Calculated properties

Calculations on C₁₀H₈Cl₂CuI₂N₂ (No. 2) (uniaxially strained by +1.5% along [100]) with LDA yield a total magnetic moment per atom of 0.0 μB/atom.

With PBEsol, we obtain for CsUAuS₃ (No. 63) (remark: doubtful: the result may have an error that comes from the set-up or the analysis) a maximum site-projected spin moment of 1.804 Bohr magnetons.